Calculated properties

1. TiMo (Pm-3m), (310) surface: DFT-r2SCAN surface energy 2.2 J/m2
2. α-Zn3P2 (P42/nmc), (101) surface, another cut: DFT-r2SCAN surface energy 0.5 J/m2
3. F24 P8 Pt1 Ru1 (Amm2), (031) surface plane: r²SCAN+rVV10 (remark: perhaps lowered by a distortion) surface energy 0.1 J/m2
4. Ba1 O4 Tm2 (Pnma), (100) surface plane: DFT-r2SCAN surface energy 1.0 J/m2
5. Al7 F1 Mn1 Nb8 O31 (Pm), (010) surface plane: DFT-r2SCAN surface energy 1.1 J/m2
6. As2 Hg1 O6 (P3̄1m), (101̄0) surface plane: DFT-r2SCAN surface energy 0.8 J/m2
7. Al2 Ge1 Mg1 N4 (I4̄2m), (103) surface plane: DFT-r2SCAN surface energy 2.6 J/m2
8. Ti2TcFe (R-3m), (10-17) surface: DFT-r2SCAN surface energy 2.8 J/m2
9. La3 O12 Sc5 (Ia3̄d), (110) surface plane: DFT-r2SCAN surface energy 1.7 J/m2
10. Ag4 Al7 Ga1 Na4 O16 (P1), (101̄) surface plane: DFT-r2SCAN surface energy 1.3 J/m2
11. Bi2 Cu1 La1 (P4/nmm), (001) surface plane: r²SCAN+rVV10 surface energy 1.0 J/m2
12. Cu1 Sb1 Y1 (P6₃/mmc), (101̄3) surface plane: DFT-r2SCAN surface energy 1.1 J/m2
13. O6 Sb1 Sn1 Tl1 (P312), (21̄1̄2) surface plane: DFT-r2SCAN surface energy 1.1 J/m2
14. Cd1 Mg1 O5 Zn3 (Pna2₁), (010) surface plane: DFT-r2SCAN surface energy 1.1 J/m2
15. Mo1 O28 Si8 Y7 (P1), (11̄0) surface plane: DFT-r2SCAN surface energy 1.2 J/m2
16. Al2 Mn1 Ni1 O6 (R3), (011̄2) surface plane: r²SCAN+U (remark: may be polar) surface energy 1.8 J/m2